r2SCAN gives a neutral Sn-site vacancy (V_Sn) in Sn2Cs2O3 (R-3m) (28-atom simulation cell, with respect to the elemental phases) a ΔE_f of 4.13 eV.
HSE06 predicts that the (010) surface of IrZr2P (P2_1/m) (t_film = 5.7 Å) has a calculated band-gap energy of 0.00 eV.
r2SCAN gives Al8P5As3 (Cm) an a-axis lattice constant of 12.88 Å, a b-axis lattice constant of 7.835 Å, a cell length c of 6.786 Å and a conventional unit-cell parameter β of 90.00 °.
HSE06 gives the (100) surface of TiNi3Al4 (I4/mmm) (9.7 Å film) a density of states N(E) averaged over approximately E_F ± 0.2 eV of 0.331 states/eV per atom, a spin polarisation of the electronic states near the Fermi level of -10.20 % and a maximum site-projected spin moment of 1.526 μB.